DFT results

* C8H13NO3S (P2_1): r²SCAN+rVV10 mean Bader charge (C) 0.14 e, mean Bader charge (H) 0.03 e, mean Bader charge (O) -1.33 e, mean Bader charge (N) -1.35 e, mean Bader charge (S) 3.77 e
* Cl6 Cs1 Mo1 Tl1 (P312): r²SCAN+U+rVV10 mean Bader charge (Cs) 0.90 e, mean Bader charge (Tl) 0.78 e, mean Bader charge (Mo) 2.01 e, mean Bader charge (Cl) -0.61 e
* Al1 Ca4 N1 (Cmcm): r²SCAN+rVV10 mean Bader charge (Ca) 1.25 e, mean Bader charge (Al) -2.92 e, mean Bader charge (N) -2.10 e
* Cs1 Cu1 Hf1 Te3 (P2_1/m): r²SCAN+rVV10 mean Bader charge (Cs) 0.77 e, mean Bader charge (Cu) 0.18 e, mean Bader charge (Hf) 1.85 e, mean Bader charge (Te) -0.94 e
* Cs3MgCd2Cl9 (P-3m1): r²SCAN+rVV10 mean Bader charge (Cs) 0.87 e, mean Bader charge (Mg) 1.75 e, mean Bader charge (Cd) 1.25 e, mean Bader charge (Cl) -0.76 e
* Al1 Pt6 Ti5 (Cmmm): r2SCAN mean Bader charge (Ti) 1.42 e, mean Bader charge (Pt) -1.47 e, mean Bader charge (Al) 1.74 e
* Ag2 Mn1 Se4 Si1 (I-42m): r²SCAN+rVV10 mean Bader charge (Ag) 0.33 e, mean Bader charge (Mn) 1.14 e, mean Bader charge (Si) 2.19 e, mean Bader charge (Se) -1.00 e
* N9 Si3 Y5 (Cmce): r2SCAN mean Bader charge (Y) 2.06 e, mean Bader charge (Si) 3.18 e, mean Bader charge (N) -2.20 e
* Be1 I2 O6 (C2/c): r²SCAN+rVV10 mean Bader charge (Be) 1.77 e, mean Bader charge (I) 2.73 e, mean Bader charge (O) -1.21 e
* Ge2 Hf1 Pd7 (I4/mmm): r2SCAN mean Bader charge (Hf) 1.87 e, mean Bader charge (Pd) -0.40 e, mean Bader charge (Ge) 0.46 e
* Sc2Pd6B (R-3m): r2SCAN mean Bader charge (Sc) 1.70 e, mean Bader charge (Pd) -0.61 e, mean Bader charge (B) 0.24 e
* Ca2 Ge2 Pd1 (C2/m): r2SCAN mean Bader charge (Ca) 1.37 e, mean Bader charge (Pd) -0.92 e, mean Bader charge (Ge) -0.91 e
* Ba1 Be2 O8 P2 (P-3m1): r2SCAN mean Bader charge (Ba) 1.72 e, mean Bader charge (Be) 1.78 e, mean Bader charge (P) 3.91 e, mean Bader charge (O) -1.64 e
* Ni3 Rh1 Te8 (C2/m): r²SCAN+rVV10 mean Bader charge (Ni) 0.07 e, mean Bader charge (Rh) -0.23 e, mean Bader charge (Te) 0.00 e
* KNb(PO4)2 (C2/c): r2SCAN mean Bader charge (K) 0.89 e, mean Bader charge (Nb) 2.99 e, mean Bader charge (P) 3.87 e, mean Bader charge (O) -1.45 e
* Al1 Mg8 Pd2 (C2/m): r2SCAN mean Bader charge (Mg) 1.34 e, mean Bader charge (Pd) -3.85 e, mean Bader charge (Al) -3.06 e
* La2 Mn1 Ni1 O6 (Fm-3m): r²SCAN+U mean Bader charge (La) 2.17 e, mean Bader charge (Ni) 1.37 e, mean Bader charge (Mn) 1.98 e, mean Bader charge (O) -1.28 e
* Sb2 Ta3 Ti3 (R32): r2SCAN mean Bader charge (Ti) 1.03 e, mean Bader charge (Ta) -0.11 e, mean Bader charge (Sb) -1.38 e
* Fe1 Mn3 (Pmmm): r2SCAN mean Bader charge (Mn) 0.10 e, mean Bader charge (Fe) -0.29 e
* La2 Ni3 Ru1 Sn4 (P-4m2): r2SCAN mean Bader charge (La) 1.54 e, mean Bader charge (Ni) -0.60 e, mean Bader charge (Ru) -0.79 e, mean Bader charge (Sn) -0.12 e
* Au1 Ge1 Pd5 (P4/mmm): r2SCAN mean Bader charge (Pd) -0.09 e, mean Bader charge (Au) -0.18 e, mean Bader charge (Ge) 0.63 e
* Ag1 Cu3 Sb4 Sr2 (P-4m2): r2SCAN mean Bader charge (Sr) 1.43 e, mean Bader charge (Cu) -0.12 e, mean Bader charge (Ag) -0.23 e, mean Bader charge (Sb) -0.57 e
* Ho1 Li1 O12 P4 (C2/c): r2SCAN mean Bader charge (Li) 0.91 e, mean Bader charge (Ho) 2.38 e, mean Bader charge (P) 3.89 e, mean Bader charge (O) -1.57 e
* Hf4 Mn1 (I4/m): r2SCAN mean Bader charge (Hf) 0.41 e, mean Bader charge (Mn) -1.63 e